{"compound": "clean Cu(111)", "system": "full inhibitor layer of N,N-dimethylaniline (bound by PhNMe2 → C8H10N* + ½ H2), 1.48 nm² cell, 2.0 molecules per nm²", "method": "r2SCAN+rVV10", "remark": "the full layer is unfavourable at 200 °C and 100 Pa; this layer may not form", "largest opening diameter after removal of the most weakly bound molecule [Å]": 6.4, "fractional surface coverage by the molecules' van der Waals spheres": 0.94, "maximum gap diameter, d_max [Å]": 1.3, "mean z_top of the molecules above the surface [Å]": 4.5}
{"compound": "bare C54-TiSi2(001)", "system": "full inhibitor layer of acetylacetone (enol) (bound by Hacac → C5H7O2* + H*), 1.57 nm² cell, 2.6 molecules per nm²", "method": "r2SCAN+rVV10", "remark": "the slab has a lower form", "largest opening diameter after removal of the most weakly bound molecule [Å]": 4.6, "fractional surface coverage by the molecules' van der Waals spheres": 0.85, "maximum gap diameter, d_max [Å]": 1.7, "mean z_top of the molecules above the surface [Å]": 5.0}
{"compound": "a-SiO2 with an OH site density of 4.1 sites/nm²", "system": "full inhibitor layer of 1,2-ethanedithiol (bound by ethanedithiol → C2H5S2* + H*, opening a bond of the surface), 1.45 nm² cell, 3.4 molecules per nm²", "method": "r2SCAN+rVV10", "remark": "one patch of a glass that a learned potential made; sensitive to the site; the slab has a lower form; this layer may not form", "largest opening diameter after removal of the most weakly bound molecule [Å]": 3.6, "fractional surface coverage by the molecules' van der Waals spheres": 0.87, "maximum gap diameter, d_max [Å]": 2.1, "mean z_top of the molecules above the surface [Å]": 3.5}
{"compound": "amorphous Si3N4 with 4.3 NH2 and 4.3 NH per nm²", "system": "full inhibitor layer of CF3C2H4SH (bound by CF3C2H4SH + NH2* → C3H4SF3* + NH3), 1.16 nm² cell, 3.4 molecules per nm²", "method": "r2SCAN+rVV10", "remark": "one patch of a glass that a learned potential made; the slab has a lower form; this layer may not form", "largest opening diameter after removal of the most weakly bound molecule [Å]": 4.4, "fractional surface coverage by the molecules' van der Waals spheres": 0.90, "maximum gap diameter, d_max [Å]": 1.9, "mean z_top of the molecules above the surface [Å]": 4.1}